Simulation summary

supported In_4 cluster on bare TiN(111), Ti-terminated, most favorable stacked or standing-up configuration
functional: DFT-PBEsol
remark: the slab's magnetism may be an artefact
d$_{min}$(In-In) in the cluster: 2.78 angstrom
closest contact with a surface Ti atom: 2.64 angstrom
net atomic charge summed over the cluster, Bader method: -1.31 e
total Hirshfeld spin moment of the cluster: 0.0 μB
cluster/support interaction energy with the isolated cluster kept at its adsorbed geometry (positive for attraction): 8.42 eV

cluster of 6 In atoms on the 2×1-reconstructed Si(100) surface with one H adsorbed on each dimer atom, most favorable stacked or standing-up configuration
functional: r2SCAN+rVV10
d$_{min}$(In-In) in the cluster: 2.89 angstrom
closest contact with a surface H atom: 2.51 angstrom
net atomic charge summed over the cluster, Bader method: 0.38 e
total Hirshfeld spin moment of the cluster: 0.0 μB
cluster/support interaction energy with the isolated cluster kept at its adsorbed geometry (positive for attraction): 1.39 eV

supported In_2 cluster on hydroxylated α-Al$_2$O$_3$(0001) at a bridging-OH density of 15.3 nm⁻², lowest in energy among the flat-lying isomers
functional: r2SCAN+rVV10
d$_{min}$(In-In) in the cluster: 3.02 angstrom
closest contact with a surface O atom: 2.48 angstrom
net atomic charge summed over the cluster, Bader method: 0.11 e
total Hirshfeld spin moment of the cluster: 1.6 μB
cluster/support interaction energy with the isolated cluster kept at its adsorbed geometry (positive for attraction): 1.21 eV